Compound, Space group, Case, Functional, Bulk modulus B_0 [GPa]
potassium strontium cadmium antimonide (K2SrCdSb2), Pmc21, -, r2SCAN+rVV10, 27
Hf2(CN2)N2, P-3m1, -, r2SCAN+rVV10, 183
nickel rhenium oxide (Ni3Re4O12), Im-3, -, GGA-PBE, 255
NiAs2O6, P-31m, -, r²SCAN, 177
D022 TaPd3, I4/mmm, -, GGA-PBE, 211
TlScSb2O8, Imm2, -, r2SCAN+rVV10, 185
intermetallic DyPt2Ga, P63/mmc, -, GGA-PBE, 132
antiperovskite Mn3GaC, -, no spin, r²SCAN, 259
enargite Cu3AsS4, -, -, r²SCAN, 82
lanthanum nickel arsenide (La2NiAs2), P63/mmc, -, r²SCAN, 88
CeNi4B, P6/mmm, no spin, r²SCAN, 174
pyrite-type NiSe2, Pa-3, -, r²SCAN, 77
NaBF4, C2221, -, GGA-PBE, 1
potassium sodium gallium arsenide (K2NaGaAs2), Ibam, -, r2SCAN+rVV10, 26
tetragonal PdO, -, -, GGA-PBE, 157
intermetallic LuIr8, I4/mmm, -, GGA-PBE, 272